First-principles data

bare TiN(100), MoCl5 adsorbed on a full inhibitor layer of phenylphosphonic acid (bound by PhPO3H2 → PC6H6O3* + ½ H2; 4.5 per nm²), less one molecule per cell,, 1.78 nm² cell | transition-state theory on optB88-vdW//r²SCAN+rVV10 (remark: not checked against measurements; each molecule is taken to wait as the bound ion; the adsorbed precursor is ionized, so this holds only at about one per cell; with estimated vibrations) | k_B T² d ln k_des/dT for molecular desorption at 400 °C 1.82 eV | lg(k_des/s⁻¹), molecular desorption, T = 250 °C -0.7 | lg(k_des/s⁻¹), molecular desorption, T = 400 °C 3.2 | lg(k_des/s⁻¹), molecular desorption, T = 550 °C 5.7
W (110), bare, reaction C9H13O3Si* + H2O → SiPh(OMe)3 + OH* at a full inhibitor layer of trimethoxy(phenyl)silane (bound by SiPh(OMe)3 → SiC9H13O3* + ½ H2; 1.3 per nm²), cell footprint 1.48 nm², gas pressure set to 10 Pa | transition-state theory on rev-vdW-DF2//r²SCAN+rVV10 (remark: r2SCAN+rVV10 missed its lab check on layers' densities and losses; a higher saddle may lie on the way; crowded by its periodic images; includes a rearrangement of the surface; some of the layer's molecules broke further as it was packed) | Arrhenius activation energy at 250 °C, relative to the adsorbed state 0.72 eV | log10 of the first-order rate constant for reaction of the adsorbed species, in s⁻¹, at 250 °C 5.7
methylated amorphous SiO2 (a model of SiOCH), with 2.8 Si-CH3 and 1.4 OH per nm², dicarbonyl(cyclopentadienyl)cobalt adsorbed on a full inhibitor layer of acetic acid (bound by AcOH + OH* → C2H3O2* + H2O; 0.7 per nm²), 1.45 nm² cell, gas at 10 Pa | transition-state theory on r²SCAN+rVV10 (remark: not checked against measurements; one patch of a glass that a learned potential made; the slab may have a lower form; with estimated vibrations) | log10(equilibrium coverage) of the molecularly adsorbed species at 250 °C, as a fraction of sites and with reactions neglected -7.0
hydroxylated monoclinic HfO2(-111), with 2.3 terminal OH and 2.3 bridging OH per nm², HfCl4 adsorbed on a full inhibitor layer of butanethiol (bound by BuSH + OH* → C4H9S* + H2O; 3.8 per nm²), less one molecule per cell,, 1.31 nm² cell | ωB97M-V//r²SCAN+rVV10 (remark: not checked against measurements) | molecular adsorption energy (negative if bound) -2.22 eV